Calculated properties

* Fe5ZnAl2 in I4/mmm: r²SCAN+SOC zinc orbital moment m_orb for S ∥ c -0.002 μB, aluminum orbital moment m_orb for S ∥ c -0.003 μB, orbital moment μL of Zn for spins parallel to the a axis -0.002 μB, orbital moment μL of Al for spins parallel to the a axis -0.002 μB
* FeGa(BO3)2 in R-3, rhombohedral: r²SCAN+SOC orbital moment μL of Fe for spins parallel to [−0.02 1 0.01] 0.015 μB, orbital moment μL of Fe for spins parallel to [1 0.49 0.18] 0.015 μB
* tavorite Fe(SO4)F in C2/c, monoclinic: r²SCAN+SOC Fe orbital moment for magnetization along the b axis 0.014 μB, orbital moment μL of Fe for spins parallel to [−0.58 0 1] 0.013 μB
* CsBeCrS3 in Cmcm, orthorhombic: r²SCAN+SOC orbital moment μL of Cr for spins parallel to the a axis -0.019 μB, Cr orbital moment for magnetization along the b axis -0.018 μB
* Sc2CoZn in P4/mmm, tetragonal: r²SCAN+SOC scandium orbital moment m_orb for S ∥ c -0.006 μB
* CoRhAs in P4/nmm, tetragonal: r²SCAN+SOC orbital moment μL of Co for spins parallel to [0 1 0.07] 0.039 μB, orbital moment μL of Rh for spins parallel to [0 1 0.07] 0.010 μB, orbital moment μL of Rh for spins parallel to [0 −0.18 1] 0.011 μB
* Mn2Pd2PtCu2 in C2/m, monoclinic: r²SCAN+SOC Mn orbital moment for magnetization along the b axis 0.016 μB, Pt orbital moment for magnetization along the b axis 0.014 μB, orbital moment μL of Mn for spins parallel to [1 0 −0.41] 0.015 μB, orbital moment μL of Pt for spins parallel to [1 0 −0.41] 0.005 μB, orbital moment μL of Cu for spins parallel to [1 0 −0.41] 0.005 μB
* TlCaMnBr5 in C2/c, monoclinic: r²SCAN+SOC orbital moment μL of Mn for spins parallel to [1 0 0.07] 0.015 μB, Mn orbital moment for magnetization along the b axis 0.013 μB